Computed values

With GGA-PBEsol, we obtain for BaSrTiSeS3 in P21 (remark: doubtful: the cell and its end members may not have kept one structure) an excess enthalpy over a mechanical mixture of P21/m BaSrTiS4 and P21/m BaSrTiSe4 of 9.601 meV atom⁻¹.